Calculated properties

| Crystal | Symmetry | System | Functional | Remark | Result |
|---|---|---|---|---|---|
| beta-Si3N4 | P63/m | Ir on Si's site, net spin 1 μB at charge 0 and 2 μB at charge -1 | DD-r2SCAN | the spin is unsure; such values missed their lab check | E_em for electron capture at q = 0 (vertical, if radiative) 3.01 eV; vertical photoionization energy for electron emission from charge state -1 4.54 eV; vertical photoluminescence energy for hole capture at charge -1 2.41 eV; E_abs for hole photoemission to the valence band from q = 0 (vertical) 3.95 eV |
| Mo(CH3NCH2) surface species on an MoSi2(112) slab (tetragonal, Si-terminated) | - | - | rev-vdW-DF2 | - | q_ads (Bader) -0.48 e; adsorption-induced work function change at a coverage of one adsorbate per 1.24 nm² -0.55 eV; highest harmonic wavenumber of the adsorbate 3049 1/cm |
| missing Si atom near the interface of SiO2 on the polar faces of 4H-SiC | - | 0.7 Å into the 4H-SiC from interface 1, the Si face, (0001), of 4H-SiC against SiO2, at a site bonded to 3 C + 1 O | r2SCAN | one site in one model; includes a wider rearrangement of the stack; its rebonding leaves an atom further out short of a bond; not converged with the cell's size; a broken-symmetry spin state; the same calculation in HSE06 missed its lab check | effective U for charge state -2 0.78 eV |
| COS adsorbed on bare cubic TaN(100), distorted | - | coverage 0.65 per nm², intact | r2SCAN+rVV10 | the thin slab distorts; the surface is metastable, as it has a lower form; a bond of the surface opens | adsorbate net charge from Bader analysis -1.01 e; work function shift upon adsorption 0.62 eV |
| t-HfO2 (101) slab in vacuum (P42/nmc, 6 cation layers) | - | indexed on a 3.6 × 3.6 × 5.2 Å cell, bare, doped with 1 N for O and 1 F for O per 45 Å² cell, dopants in the outermost cation layer | one-shot HSE06 on r2SCAN+rVV10 orbitals and geometries | not checked against measurements; the doped film is only metastable | solution energy (taking up HF and NH3 and giving off H2O) 0.924 eV per N |
| interstitial H in amorphous In-Zn oxide (In:Zn = 5:1) | - | 174-atom sample no. 3 | HISS | a learned potential made the glass; not checked against measurements | (+1/-1) transition level below the conduction band minimum (most stable site for each charge state, hydride only for charge -1) -0.91 eV; (+1/-1) charge transition level below the conduction band minimum, between the most stable site of each charge state -0.14 eV |
| aqueous cleavage of the Si-O bond of SiF-O at a corner of the cage Si4O6, whose other corners bear H (a cluster model of SiO2) by F⁻ | - | extra explicit waters: 3, etchant: 1 M, mechanism: associative | PBE0-D3(BJ)/SMD//B3LYP-D4 | this method missed its lab check; in ωB97M-V/SMD it lies below a neighboring minimum, so is no barrier from that side | activation free energy from the separated reactants to the first transition state (Si–F bond formation) at 25 °C 39.7 kJ/mol |
| pristine Cu(111) compared to a-SiO2 with a surface OH density of 4.1 per nm² | - | initial uptake of tetraisopropoxohafnium after the inhibitor butanethiol (100 Pa; a full layer wherever it stays), 10 Pa precursor partial pressure | transition-state theory on rev-vdW-DF2//r2SCAN+rVV10 (no better than guessing on published processes) | this method missed its lab check on sticking probabilities; first steps on ideal surfaces, not a film's selectivity; one patch of a glass that a learned potential made; the limits are for a further step that takes 1 s or no time; the slab has a lower form; this approach missed its lab check on selectivity; uptake on Cu(111) is rough | log10 uptake-rate ratio, Cu(111) over SiO2, at 150 °C (lower bound) -43.8; log10 uptake-rate ratio, Cu(111) over SiO2, at 250 °C (lower bound) -37.0; upper limit of log10(R_Cu(111)/R_SiO2) for uptake at 150 °C -33.2; upper limit of log10(R_Cu(111)/R_SiO2) for uptake at 250 °C -28.4 |
| gaseous ScBr3⁻ | - | doublet, anion of: scandium tribromide | ωB97X-D3(BJ) | - | distance from the scandium centre to a ligand bromine atom 2.543 Å; bromine–scandium–bromine angle 120 ° |
| gas-phase dissociative electron attachment e⁻ + AlCl(OSiMe3) → AlCl + OSiMe3⁻ | - | - | B2GP-PLYP-D3(BJ)//ωB97X-D3(BJ) | not checked against measurements | thermodynamic threshold energy at 0 K 0.84 eV |
| gaseous PdF2 | - | name: palladium difluoride | PBE0-D3(BJ)//ωB97X-D3(BJ) | not checked against measurements; a ground state's spin is unsure | vertical ionization energy 11.59 eV; adiabatic ionization potential 11.40 eV; VEA 3.06 eV; adiabatic electron affinity EA_ad 3.30 eV |
| reaction of adsorbed N2H4 with adsorbed O to produce adsorbed NH2NH and OH on the Mo/N-terminated (001) surface of β-Mo2N | - | - | RPBE//rev-vdW-DF2 | a lower minimum lies just before the saddle; the top lies below the separated reactants or products | E_act vs. separately adsorbed reactants -0.09 eV |
| amorphous gallium-zinc oxide (2:1 Ga:Zn) | - | Zn atom (neighbours O at 1.87, 1.91, 2.08 and 2.10 Å; nearest metal Ga at 2.68 Å; 2.24 Å from the defect) at interstitial H (charge +1; as a hydroxyl; nearest metals Zn at 2.2 Å, Zn at 2.4 Å, Zn at 2.5 Å, Ga at 2.7 Å and Zn at 2.9 Å) | HSE06 ΔSCF on r2SCAN geometries | not checked against measurements; a learned potential made the glass; without the cell's charged background, about 0.2 eV higher per unit of positive charge | XPS chemical shift ΔE_b of the Zn 2p level relative to its mean in the defect-free film 0.56 eV |
| polar orthorhombic (Pca21) Hf0.5Zr0.5O2 with Ga on 12.5% of the cation sites and Ta on 12.5% of the cation sites | - | stress-free, one quasi-random Hf12Zr12Ga4Ta4O64 cell, uniform polarization reversal through the tetragonal structure | HSE06 on r2SCAN+rVV10 geometries | the tetragonal structure is distorted | theoretical energy gap (at the transition state) 5.3 eV |
| low-density a-InGaZnO4 model with ρ = 5.53 g·cm⁻³ | - | O atom (bonded to 2 In, 1 Ga and 1 Zn; 3.28 Å from the defect) at an O vacancy holding one H (charge -1; as H on metal; the missing O was bonded to 3 In and 1 Ga; nearest metals Ga at 2.0 Å, In at 2.2 Å, In at 2.3 Å, In at 2.7 Å and In at 3.0 Å) | r2SCAN | such values missed their lab check; a learned potential made the glass; metals trap two of the electrons, and in HSE06 such forms are almost never as stable as charge +1 | NQCC C_Q for ¹⁷O 3.09 MHz; asymmetry parameter η of the electric field gradient tensor 0.55 |
| CaHgPb | P6_3/mmc | cell and coordinates from the r²SCAN meta-GGA | r2SCAN+SOC + Boltzmann transport with a constant mean free path | not checked against measurements | [ρ(B) − ρ(0)]/ρ(0) (orbital, B ⊥ J, mean of three axes, Bλ = 100 T nm) 1.6 %; [ρ(B) − ρ(0)]/ρ(0) (orbital, B ⊥ J, mean of three axes, Bλ = 1000 T nm) 52 %; longitudinal orbital MR (three-axis average, field × mean free path = 100 T nm) 0.28 %; longitudinal orbital MR (three-axis average, field × mean free path = 1000 T nm) 6.7 % |
| dimerized Ge(100)-(2×1) surface saturated with one H atom per dimer atom | - | reaction Ge-H* + BCl3 → Ge-Cl* + BHCl2, in-plane cell area 1.28 nm² | ωB97M-V//r2SCAN+rVV10 with a CCSD(T) cluster correction | not checked against measurements | final-state energy with products adsorbed, relative to reactants at infinite separation -0.39 eV; reaction energy between isolated reactants and isolated products -0.07 eV; energy required to desorb the gaseous product 0.32 eV |
| amorphous indium-gallium oxide (1:2 In:Ga) | - | Ga atom (with a share of the trapped electrons; neighbours O at 1.86, 1.87 and 1.90 Å; nearest metal Ga at 2.42 Å; 2.09 Å from the defect) at an O vacancy (charge 0; the missing O was bonded to 4 Ga; nearest metals Ga at 1.8 Å, Ga at 2.1 Å, Ga at 2.3 Å, Ga at 2.3 Å and Ga at 3.2 Å) | r2SCAN | not checked against measurements; a learned potential made the glass; with the core hole its sign may differ | initial-state chemical shift of the Ga 1s binding energy from its mean in the defect-free film -0.11 eV; defect-induced initial-state shift in the Ga 1s binding energy of the same atom -0.06 eV |
| Cs2AgAuCl6 | Fm-3m | cell and coordinates from the r²SCAN meta-GGA | HSE06 | without dispersion, so weakly bound layers or chains may lie too far apart | ρ₀λ figure of merit in the constant-mean-free-path approximation 38.2 ×10⁻¹⁶ Ω m² |
| reaction cyclo[C(CC)CCCHCHCH]* → cyclo[C(C)CCCHCHCH]* + C* on Ru(10-15) | - | - | optB88-vdW//rev-vdW-DF2 | not checked against measurements | reaction energy with each species adsorbed separately 0.01 eV |
| adsorbate-free Si(001)-2×1 with SB steps in the rebonded configuration | - | reaction SiHCl3(g) → SiCl3* + H* (dissociative adsorption) at two neighbouring rebonded atoms at a step's foot (bare Si and bare Si), in-plane supercell area 4.73 nm² | rev-vdW-DF2//r2SCAN+rVV10 | not checked against measurements; a structure isn't fully relaxed; its electronic state is in doubt; the steps were kept buckled, though a level form with spins is lower in some methods | reaction energy with the separated reactants as the zero of energy, to the product -2.42 eV |
| bare TiSi2(001) in the C54 phase | - | reaction MoCl5 → MoCl4* + Cl* at a full inhibitor layer of butanal (bound by butanal → C4H7O* + H*; 3.8 per nm²), less one molecule per cell,, 1.57 nm² surface unit cell, gas-phase pressure of 10 Pa | transition-state theory on rev-vdW-DF2//r2SCAN+rVV10 | not checked against measurements; an unconfirmed saddle; other bonds change too; the inhibitors move aside, over an unknown barrier; the slab has a lower form; with estimated vibrations | log10 of the backward rate constant (s⁻¹) at 400 °C 7.1; log10 of the reaction probability at 400 °C 0.0 |
| pair of neutral Se and Br atoms in vacuum | - | lowest electronic state found, relative to the separated-atom limit | scalar-relativistic Hartree-Fock | not checked against measurements | two-body interaction energy at 0.7 Å separation 601.0 eV; two-body interaction energy at 0.8 Å separation 356.6 eV; two-body interaction energy at 0.9 Å separation 224.7 eV; two-body interaction energy at 1 Å separation 147.3 eV; two-body interaction energy at 1.1 Å separation 98.22 eV; two-body interaction energy at 1.2 Å separation 65.38 eV |
| an intermediate of the gas-phase silylation Ir(CH2CHCH2)(CO)3 + SiH4 → Ir(SiH3)(CO)3 + CH3CHCH2 | - | singlet, whose only reacting bonds are the old Ir-C and the new Ir-Si | PBE0-D3(BJ)//ωB97X-D3(BJ) | not checked against measurements | enthalpy change from the free reactants at 298 K -38.5 kJ/mol |